DFT results

Formula, Case, Theory, Remark, Result
amorphous InGaZnO4 of low density (4.75 g/cm³), "O atom (bonded to 3 In and 1 Zn; 2.58 Å from the defect) at an O vacancy (charge +2; the missing O was bonded to 3 In; nearest metals In at 2.2 Å, In at 2.3 Å, In at 2.6 Å, Ga at 3.3 Å and Zn at 3.7 Å)", r2SCAN, "such values missed their lab check; a learned potential made the glass; includes a lasting rearrangement of the glass; the sign means little, as η is near 1", C_Q(¹⁷O) 1.88 MHz; EFG asymmetry parameter η 0.90
amorphous In-Ga-Zn oxide (In:Ga:Zn = 4:2:3), "O atom (bonded to 2 In, 1 Ga and 1 Zn; 3.93 Å from the defect) at interstitial H (charge -1; as a hydroxyl; nearest metals Ga at 2.2 Å, Zn at 2.2 Å, Ga at 2.5 Å, Zn at 2.6 Å and In at 3.1 Å)", LAK on r2SCAN geometries, "such values missed their lab check; a learned potential made the glass; metals trap two of the electrons, and in HSE06 such forms are almost never as stable as charge +1; includes a lasting rearrangement of the glass", C_Q(¹⁷O) -1.71 MHz
amorphous In-Ga-Zn oxide (In:Ga:Zn = 1:1:2), "O atom (bonded to 1 In and 3 Zn at 1.95 to 2.11 Å), defect-free, quenched sample 4", r2SCAN with semicore states, such values missed their lab check; a learned potential made the glass, C_Q(¹⁷O) -2.78 MHz